First-principles data

When Cr6NiPt (Pm-3) is calculated with r²SCAN, the density of states within about 0.2 eV of the Fermi level is 1.399 states/eV per atom.

When Rh5Cu2 (Immm) (on the lattice of Co5Cu2) is calculated with BEEF-vdW, the density of states within about 0.2 eV of the Fermi level is 0.990 states/eV per atom.

We ran LDA on orthorhombic NbSe2 (niobium diselenide) (Fmm2, No. 42) and found that its density of states within about 0.2 eV of the Fermi level is 0.916 states/eV per atom and its mean Fermi velocity is 2.516 10⁵ m/s.

We ran HSE12s on orthorhombic ZrTi2MoZn2 intermetallic (Cmmm, No. 65) (-1.5% uniaxial strain along [001]) and found that its density of states within about 0.2 eV of the Fermi level is 0.693 states/eV per atom, its energy relative to the unstrained cell is 1.348 meV/atom and its uniaxial stress, positive in tension is -1.946 GPa.